With r²SCAN, we obtain for cubic Al2 N1 Ta3 (space group P4132, no. 213) a volume of 14.3 Å³ per atom.

With r²SCAN, we obtain for stannite-type Cu2HgSnTe4 a bulk modulus of 49 GPa.

With HSE, we obtain for triclinic Cu1 Lu3 O6 (space group P-1, no. 2) a calculated least direct gap of 2.43 eV, a calculated band gap with spin-orbit coupling of 2.00 eV, a density of 9.25 g/cm³ and an energy above competing phases of 61 meV/atom.

Calculations on AlSe (space group P63/mmc) with HSE yield a calculated band gap of 1.77 eV.

With r²SCAN, we obtain for triclinic Ni7 Pt1 Si8 (space group P-1, no. 2) a formation energy of -0.50 eV per atom.

Calculations on ScNi (space group Pm-3m) with GGA-PBEsol yield a bulk modulus of 120 GPa.

Calculations on La3GaO (space group Pm-3m) with r²SCAN+rVV10 yield a volume of 24.8 Å³ per atom.

With r²SCAN+rVV10, we obtain for Th2Se3 (space group Pnma) a formation energy of -1.98 eV per atom. Experimentally, it has a formation enthalpy of -936 kJ/mol (298 K, static bomb calorimetry).

With HSE, we obtain for orthorhombic Mg1 O4 Sc2 (space group Cmce, no. 64) a magnetic moment of 0.00 μB per atom.

Calculations on NiPtO2 (space group R-3m) with r²SCAN yield a bulk modulus of 225 GPa.

With r²SCAN+U, we obtain for cubic O7 Tb2 V2 (space group Fd-3m, no. 227) (remark: 4f moments left out) a largest atomic moment of 0.85 μB, a magnetisation of 0.18 T and a lead of parallel spins over the best other order of 6 meV per magnetic atom.

Calculations on kyawthuite (BiSbO4) with r²SCAN+rVV10 yield a magnetic moment of 0.00 μB per atom.

Calculations on tetragonal Ga2 Ge1 Te1 (space group I-42d, no. 122) with HSE06+D3 yield a static dielectric constant of 14.5.

With r²SCAN, we obtain for orthorhombic Er1 Ge1 Pt1 (space group Pnma, no. 62) a volume of 18.9 Å³ per atom.

Calculations on monoclinic Bi1 Ca2 O6 Sc1 (space group P21/c, no. 14) with r²SCAN yield a volume of 12.8 Å³ per atom.

Calculations on orthorhombic Sc2 Se3 (space group Fddd, no. 70) (start: r²SCAN) with GW (G₀W₀@r²SCAN) yield a calculated band gap of 1.95 eV. Experiment gives Sc2 Se3 (Fddd) a band gap of 2.13 eV.

Calculations on tetragonal In4 Li1 Zr3 (space group P4/mmm, no. 123) with GGA-PBEsol yield a bulk modulus of 84 GPa.

Calculations on Cu2Al2Se3S (space group C2) with HSE yield a calculated least direct gap of 2.46 eV, a calculated band gap with spin-orbit coupling of 2.44 eV, a density of 4.43 g/cm³ and an energy above competing phases of 5 meV/atom.

With r²SCAN+U, we obtain for infinite-layer SrFeO2 (space group P4/mmm) a free path beyond which half of the heat is carried at 300 K by the Boltzmann equation in r2SCAN+U of 9.3 nm and a share of the heat-carrying phonons' scattering that is by four-phonon collisions at 300 K by the Boltzmann equation in r2SCAN+U of 8.1 %.

Calculations on orthorhombic Al1 Fe2 Nd1 (001) (space group Pmma, no. 51) with r²SCAN yield a surface energy of 0.91 J/m².

With r²SCAN, we obtain for tetragonal La2 Pb1 Te4 (211) (space group I-42d, no. 122) a surface energy of 0.41 J/m².

With r²SCAN+rVV10, we obtain for orthorhombic As3 Ga5 Se3 (space group Pmm2, no. 25) a formation energy of -0.55 eV per atom.

Calculations on Bi6WO12 (space group R-3) with HSE yield a calculated least direct gap of 3.61 eV.

With r²SCAN, we obtain for rock-salt MgSe a lattice thermal conductivity in its best direction at 300 K by the Boltzmann equation in r2SCAN of 10.79 W/(m K).

With r²SCAN, we obtain for monoclinic perovskite BiScO3 a formation energy of -2.54 eV per atom.

With Boltzmann equation in the hybrid HSE06, we obtain for tetragonal Hg1 K2 Se2 (space group I4/mmm, no. 139) a share of the lattice thermal conductivity that is tunnelling between modes at 300 K by the Boltzmann equation in HSE06 of 6.29 %, a ratio of the best direction's lattice thermal conductivity to the worst's at 300 K by the Boltzmann equation in HSE06 of 1.18, a lattice thermal conductivity in its worst direction at 300 K by the Boltzmann equation in HSE06 of 1.10 W/(m K), a mean width of the phonons, as a share of their frequency, at 300 K by the Boltzmann equation in HSE06 of 4.75 % and a mean lattice thermal conductivity in HSE06 at 300 K of 1.23 W/(m K).

Calculations on anti-Th3P4-type La4Sb3 with the bands' velocities (r²SCAN, with PBEsol's spin-orbit correction) yield a plasma energy in r2SCAN, with any correction for spin-orbit coupling of 2.02 eV.

Calculations on orthorhombic Ge1 O4 Sn1 (space group Cmmm, no. 65) with r²SCAN yield a lattice thermal conductivity along a at 300 K by the Boltzmann equation in r2SCAN of 35.41 W/(m K), a lattice thermal conductivity along b at 300 K by the Boltzmann equation in r2SCAN of 25.78 W/(m K), a lattice thermal conductivity along c at 300 K by the Boltzmann equation in r2SCAN of 38.52 W/(m K), a free path beyond which half of the heat is carried at 300 K by the Boltzmann equation in r2SCAN of 67.5 nm, a mean lattice thermal conductivity with one isotope of each element at 300 K by the Boltzmann equation in r2SCAN of 34.54 W/(m K) and a share of the heat-carrying phonons' scattering that is by four-phonon collisions at 300 K by the Boltzmann equation in r2SCAN of 4.0 %.

With r²SCAN, we obtain for cubic Fe1 Mg6 O8 (space group Fm-3m, no. 225) a largest atomic moment of 3.18 μB, a magnetisation of 0.32 T and a lead of parallel spins over the best other order of 8 meV per magnetic atom.

Calculations on rhombohedral La2 Mg1 Ni1 O6 (space group R-3, no. 148) with Boltzmann equation in r²SCAN+U yield a share of the lattice thermal conductivity that is tunnelling between modes at 300 K by the Boltzmann equation in r2SCAN+U of 11.85 %, a ratio of the best direction's lattice thermal conductivity to the worst's at 300 K by the Boltzmann equation in r2SCAN+U of 1.26, a lattice thermal conductivity in its worst direction at 300 K by the Boltzmann equation in r2SCAN+U of 2.73 W/(m K), a mean width of the phonons, as a share of their frequency, at 300 K by the Boltzmann equation in r2SCAN+U of 2.67 % and a mean lattice thermal conductivity at 300 K by the Boltzmann equation in r2SCAN+U of 2.96 W/(m K).

Calculations on orthorhombic Ba1 Co1 O5 Y2 (space group Imm2, no. 44) with r²SCAN+U yield a magnetic moment of 0.00 μB per atom.

Calculations on orthorhombic As1 In1 Se1 (space group Pbam, no. 55) with r²SCAN+rVV10 yield a volume of 27.0 Å³ per atom.